Simulation summary

## tetragonal Ti2Pt9Ge (P4/mmm, no. 123), Pt-site Ni (Ni(Pt)) (site 1 of 4), 1/18 substitution
r²SCAN results
a-axis length: 3.915 Å
c lattice constant: 11.68 Å
mean dopant-site bond length (CN = 12): 2.752 Å
per-atom volume change ΔV/V0: -1.413 %

## Ag4Hg3Sn2Se9 (P1), Au substituting for Hg (site 1 of 3), 1 in 6
PET-OMAD-S (machine-learned potential) results
substitution energy E_sub: 0.86 eV

## trigonal Sc3GaCN (P-3m1, no. 164), Sc-site W (W(Sc)) (next to 3 C), 1/18 substitution
r2SCAN+SOC results
remark: doubtful: it includes the strain energy of another functional's geometry
substitution energy E_sub: -1.78 eV

## orthorhombic Mg2ScPd (Cmcm, no. 63)
HSE06 results
electronic density of states near the Fermi level (within about 0.4 eV): 0.500 states/eV per atom

## orthorhombic Y3AlInN5 (Imm2, no. 44)
LAK results
remark: doubtful: it includes the strain energy of another functional's geometry
energy of mixing ΔE_mix (reference states: Y3In2N5 and Y3Al2N5, both in space group Immm): 4.796 meV/atom

## (010) monoclinic Sc2Ag2SnS6 surface (C2/m, no. 12), 11.2-Å-thick slab
HSEsol results
remark: doubtful: it includes the strain energy of another functional's geometry
surface formation energy: 0.82 J/m2

## tetragonal La8Ge5As (I-4, no. 82), neutral C in an interstitial position (C(i)), 28-atom host supercell, chemical potentials taken from the elemental phases
r²SCAN results
energy of formation: 1.32 eV

## orthorhombic NiZn6 (Cmcm, no. 63), Zn-site Al (Al(Zn)) (next to 2 Ni and 7 Zn), 1/24 substitution
PET-MAD-S 1.6 (machine-learned potential) results
substitution energy E_sub: -0.29 eV

## ZrRuI6 (P31m), Y substituting for Zr, 1 in 6
SCAN+rVV10 results
remark: doubtful: it includes the strain energy of another functional's geometry
substitution energy E_sub: -0.65 eV

## CoAl4 (I4/mmm), neutral Al-on-Co antisite, 25-atom cell, Co-rich
MACE-MPA-0 (machine-learned potential) results
energy of formation: 1.96 eV

## tetragonal Ga4NbVP2O16 (I-4, no. 82)
HSE06 results
energy of mixing ΔE_mix (reference states: Ga2VPO8 and Ga2NbPO8, both in space group P-4): -0.166 meV/atom

## rhombohedral Co2Se3 (dicobalt triselenide) (R-3c, no. 167), (0001) surface, 5.2-Å-thick slab
LDA results
electronic density of states near the Fermi level (within about 0.4 eV): 0.978 states/eV per atom
spin polarization around the Fermi energy: 5.22 %
maximum local spin moment: 0.498 μB

## (010) orthorhombic Ti3Ru surface (Immm, no. 71), 6.7-Å-thick slab
LDA results
electronic density of states near the Fermi level (within about 0.2 eV): 1.405 states/eV per atom

## tetragonal Ir3Si (I4/mcm, no. 140), Ir-site Cd (Cd(Ir)) (12-fold site), x_Cd = 4.17%
r²SCAN results
electronic density of states near the Fermi level (within about 0.4 eV): 0.480 states/eV per atom

## orthorhombic Ca2Pt3NiGe4 (C222, no. 21), Ge-site Sn (Sn(Ge)) (site 2 of 3), 1/12 substitution
r²SCAN results
a-axis length: 6.003 Å
lattice parameter b: 6.006 Å
c lattice constant: 10.26 Å
mean dopant-site bond length (CN = 4): 2.641 Å
per-atom volume change ΔV/V0: 1.401 %

## hexagonal MgLaSn (P6_3/mmc, no. 194), Mg-site Ag (Ag(Mg)), 1/12 substitution
r²SCAN results
a-axis length: 4.964 Å
c lattice constant: 7.819 Å
mean dopant-site bond length (CN = 3): 2.862 Å
per-atom volume change ΔV/V0: -0.226 %